DFT results

1. AlAu4Pd (space group No. 38), Cd_Pd, sublattice concentration 1/6: r²SCAN density of states within about 0.4 eV of the Fermi energy 0.325 states/eV per atom